First-principles data

ωB97M-V/C-PCM//B3LYP-D4 predicts that Ge-H bond cleavage in GeH$_2$(SiH$_3$)-H (SiGe cluster model) by aqueous NH$_2$O⁻ (3 additional explicit water molecules, 1 M etchant, associative mechanism) (remark: this method missed its lab check; the change with temperature is unreliable; ωB97M-V's barriers for Ge and SiGe are far above those from measured etch rates) has a log10 of the Eyring rate per bond in s⁻¹ (80 °C, 1 mol/L of etchant) of -6.0.
r²SCAN-D4/SMD//B3LYP-D4 predicts that the aqueous cleavage of the Ge-N bond of GeF3-NHGe(OH)3 (a cluster model of the oxidised surface of a nitride of Ge) by HF (3 further explicit waters, etchant at 1 mol/L, associative path) (remark: this method missed its lab check; the change with temperature is unreliable) has a log10 of the Eyring rate per bond in s⁻¹ (80 °C, 1 mol/L of etchant) of 4.7.
LC-ωPBE-D3(BJ)/SMD//B3LYP-D4 gives the wet-etch step in which aqueous OH⁻ breaks the Al-N bond of the AlN cluster model Al(NH$_2$)$_2$(NH$_3$)-NHAl(NH$_2$)$_2$(NH$_3$) (extra explicit H2O: 3, etchant: 1 mol/L, reaction type: hydrolysis) (remark: this method missed its lab check; the change with temperature is unreliable; a structure keeps a stray imaginary mode; the metal has fewer neighbors than in many solids, so may react far more easily than its film; the metal may hold too few waters; ωB97M-V's barriers on metals are below measured ones; forms with a further bridge, which can be much lower, were left out) a log10 of the Eyring rate per bond in s⁻¹ (80 °C, 1 mol/L of etchant) of 7.1.
LC-ωPBE-D3(BJ)/SMD//B3LYP-D4 gives aqueous peracetic acid oxidation of Si–H in Si(SiH$_3$)$_2$(OH)-H with HF present, a cluster model of Si (3 extra waters included explicitly, relative to the preassociated etchant at 1 M, multistep oxidation path) (remark: this method missed its lab check; the change with temperature is unreliable) a log10 of the Eyring rate per bond in s⁻¹ (80 °C, 1 mol/L of preassociated etchant) of -6.8.
PBE0-D3(BJ)/SMD//B3LYP-D4 predicts that Ge-H bond cleavage in GeH$_2$(SiH$_3$)-H, a SiGe cluster model, by aqueous acid hydrolysis with H$_3$O⁺ (3 extra explicit H2O, [etchant] = 1 M, direct route, no adduct) (remark: this method missed its lab check; the change with temperature is unreliable; ωB97M-V's barriers for Ge and SiGe are far above those from measured etch rates) has a log10 of the Eyring rate per bond in s⁻¹ (80 °C, 1 mol/L of etchant) of -9.7 and a log10 of the Eyring rate per bond in s⁻¹ (160 °C, 1 mol/L of etchant) of -7.1.
ωB97M-V/C-PCM//B3LYP-D4 gives H$_2$O$_2$-mediated Ga-N cleavage of cluster Ga(OH)$_2$(H$_2$O)-NHGa(OH)$_2$(H$_2$O) (modelling GaN) in aqueous solution, O-O bond kept (pathway with the entering group first bound to the metal, at 1 M etchant with 3 more explicit waters) (remark: this method missed its lab check; the change with temperature is unreliable; the metal has fewer neighbors than in many solids, so may react far more easily than its film; the metal may hold too few waters; ωB97M-V's barriers on metals are below measured ones; forms with a further bridge, which can be much lower, were left out) a log10 of the Eyring rate per bond in s⁻¹ (80 °C, 1 mol/L of etchant) of 1.6.
ωB97M-V/C-PCM//B3LYP-D4 predicts that the aqueous oxidation of the Ge-Ge bond of GeH2(GeH3)-GeH3 (a cluster model of germanium) by peracetic acid (3 further explicit waters, etchant at 1 mol/L, one-step oxidation) (remark: this method missed its lab check; the change with temperature is unreliable; probably too high, as this functional overestimates saddles with a long O-O bond; ωB97M-V's barriers for Ge and SiGe are far above those from measured etch rates) has a log10 of the Eyring rate per bond in s⁻¹ (80 °C, 1 mol/L of etchant) of -12.3.
r²SCAN-D4/SMD//B3LYP-D4 gives the aqueous oxidation of the Si-Ge bond of Si(GeH3)3-GeH3 (a cluster model of SiGe) by H2O2 with HF (3 further explicit waters, etchant at 1 mol/L, its parts already together, one-step oxidation) (remark: this method missed its lab check; the change with temperature is unreliable; ωB97M-V's barriers for Ge and SiGe are far above those from measured etch rates) a log10 of the Eyring rate per bond in s⁻¹ (80 °C, 1 mol/L of preassociated etchant) of -3.4.
ωB97M-V/C-PCM//B3LYP-D4 gives the aqueous-phase reaction of OH⁻ with SiH$_2$(SiH$_3$)-SiH$_3$ (Si cluster model) that breaks the Si-Si bond (+1 explicit H2O, [etchant] = 1 M, associative route) (remark: this method missed its lab check; the change with temperature is unreliable; the vibrations don't confirm a saddle; with so few waters the barrier may be far off) a log10 of the Eyring rate per bond in s⁻¹ (80 °C, 1 mol/L of etchant) of 7.3.
LC-ωPBE-D3(BJ)/SMD//B3LYP-D4 gives the aqueous cleavage of the Si-O bond of Si(OH)3-OPO(OH)2 (a cluster model of phosphosilicate glass) by HF with HCl (1 M pre-complexed etchant, +3 explicit H2O, associative route) (remark: this method missed its lab check; the change with temperature is unreliable) a log10 of the Eyring rate per bond in s⁻¹ (80 °C, 1 mol/L of preassociated etchant) of 6.1.
LC-ωPBE-D3(BJ)/SMD//B3LYP-D4 gives the aqueous cleavage of the Ti-N bond of Ti(OOH)(OH)2-NHTi(OH)3 (a cluster model of titanium nitride in peroxide) by H2O2 (keeping its O-O bond) (pathway with the entering group first bound to the metal, at 1 M etchant with 3 more explicit waters) (remark: this method missed its lab check; the change with temperature is unreliable; the vibrations don't confirm a saddle; the metal has fewer neighbors than in many solids, so may react far more easily than its film; the metal may hold too few waters; ωB97M-V's barriers on metals are below measured ones; forms with a further bridge, which can be much lower, were left out) a log10 of the Eyring rate per bond in s⁻¹ (80 °C, 1 mol/L of etchant) of 4.7.
r²SCAN-D4/SMD//B3LYP-D4 gives the aqueous cleavage of the Si-O bond of Si(OH)F2-OSiH3 (a cluster model of SiO2) by HF (no further explicit waters, etchant at 1 mol/L, associative path) (remark: this method missed its lab check; the change with temperature is unreliable) a log10 of the Eyring rate per bond in s⁻¹ (80 °C, 1 mol/L of etchant) of -0.8.